| compound | case | method | remark | Co 2p3/2 core-level binding energy relative to EF (calibrated against one experimental peak) [eV] |
|---|---|---|---|---|
| adsorbate-free Co (0001) facet | surface Co atom (bonded to 9 Co, and to O of the adsorbate; 0.1 Å above the adsorbate-free surface's top heavy atom; one of 2 alike) beside intact adsorbed acetylacetone (enol), adsorption density 1.19 nm⁻² | r²SCAN ΔSCF on r²SCAN+rVV10 geometries | its lab check passed, but had no case like this; its calibration, in a metal, may not carry over; about the mean of a spin-split line | 778.29 |
| pristine CoSi2(111) terminated by a complete Si–Co–Si triple layer | surface Co atom (bonded to 7 Si, and to C of the adsorbate; 0.4 Å below the adsorbate-free surface's top heavy atom) beside intact adsorbed CF2, adsorption density 0.91 nm⁻² | r²SCAN ΔSCF on r²SCAN+rVV10 geometries | its lab check passed, but had no case like this; its calibration, in a metal, may not carry over; at best metastable, as a reacted form is lower | 778.51 |